DFT results

Formula  Symmetry  System  Functional  Calculated widest gap near the Fermi level [eV]  Calculated gap between filled and empty levels [eV]
Ga2S2Te  I41md  Hf substituting for Ga, 1 in 16  GGA-PBEsol  1.731  0.000